First-principles data

PtNiCuAl (space group Pmmm, #47); PET-OMat-S (machine-learned potential); volume per atom 12.9 Å³ per atom
PtCo₈ (space group I4/mmm, #139); EAM (force field); volume per atom 11.4 Å³ per atom